## baddeleyite-type hafnium dioxide, C–Lu defect pair (C_O–Lu_Hf), charge 0, spin 1/2, on the O site with 3 Hf at a mean 2.08 Å, about C1 symmetry, nucleus: O with 3 Hf at 2.04 to 2.13 Å, 2.72 Å from the atom with the most spin
HSE06 results
¹⁷O Fermi contact term: -9.21 MHz
anisotropic part b of the ¹⁷O hyperfine interaction (A∥ = a_iso + 2b): -4.22 MHz
spin-up minus spin-down electron count in the atom's Voronoi cell: 0.032 electrons
s-orbital spin population in the atom's PAW sphere: 0.001 electrons
spin-up minus spin-down p occupation in the atom's PAW sphere: 0.019 electrons